First-principles data

| compound | symmetry | case | functional | remark | transition level above the bulk valence band (0/-1, in the bulk) [eV] |
|---|---|---|---|---|---|
| GaAs | F-43m | Mn on Ga's site at the As core of the 90° Shockley partial, Burgers vector 1/6⟨112⟩, line along ⟨110⟩, glide plane (111), core structure: glide set, with the double-period reconstruction, one defect per 16.0 Å of line | r2SCAN meta-GGA | not checked against measurements | 0.11 |